Relaxed structures from a DFT study of the gas-phase protolysis InCl3 + H2O2 → In(OOH)Cl2 + HCl

They can include metastable forms and fragments. Learned potentials proposed many of the starting structures.

A free molecule (2 Cl, 1 H, 1 In and 2 O atoms, singlet), relaxed in ωB97X-D3(BJ):
6
pbc="F F F"
In 0.449 0.588 0.408
Cl 2.615 0.471 1.113
Cl -1.259 1.318 1.747
O -0.06 0.082 -1.479
O -0.392 -1.207 -0.83
H -1.353 -1.251 -0.958

The reactants' complex (3 Cl, 2 H, 1 In and 2 O atoms, singlet), relaxed in ωB97X-D3(BJ):
8
pbc="F F F"
In 0.69 0.4 -0.958
Cl -0.908 -1.098 -1.754
Cl 0.491 2.605 -1.53
Cl 2.693 -0.501 -0.251
O -0.178 0.165 1.166
H 0.344 -0.474 1.683
O -1.511 -0.324 1.257
H -1.622 -0.771 0.387
